Simulation summary

r²SCAN+rVV10 predicts that a neutral Ga atom on In's site in adsorbate-free InAs(110) (1.57 nm² cell) has a mean Ga–host bond length ⟨d⟩ at a site in the outermost atomic layer of 2.44 Å, an average bond length between Ga in the second atomic layer and its host neighbors of 2.49 Å, an average Ga–host bond length for Ga in the third atomic layer of 2.49 Å, a d̄_Ga-host, fourth atomic layer of 2.49 Å and a mean distance from gallium in the sixth atomic layer to its bonded host neighbours of 2.49 Å.